Calculated properties

Formula & Symmetry & Theory & Volume [Å³ per atom] \\
\hline
ZrTi$_2$N$_2$O & I4mm, #107 & PBEsol & 10.3 \\